Formula & System & Method & Remark & Result \\
\hline
Ru substituting for Si at the coincidence interface of Si-terminated CoSi2(111) with Ru(0001) & one solute atom per 0.86 nm², matched at 7:13 surface cells, rotated by 5.2°, Ru strained by 2% and 2% & RPBE & not checked against measurements; an idealized interface, with no sites tried inside the Ru; the solute relaxes over 1 Å off that site & solute binding energy at the most stable site relative to a substitutional site in bulk CoSi2, negative if bound -0.27 eV \\
Mn substituting for Co at the Σ5 (310)[001] symmetric tilt grain boundary in fluorite CoSi2 & substitutional at the most compressed Co site, one solute per 0.89 nm² & r2SCAN & not checked against measurements & segregation energy relative to a substitutional site in bulk CoSi2 (negative = favorable segregation) 0.02 eV \\